Calculated properties

## ZnMg₂O₃ (P3̄m1), +3% axial strain in the [0001] direction
LDA results
CBM effective mass: 0.29 m_0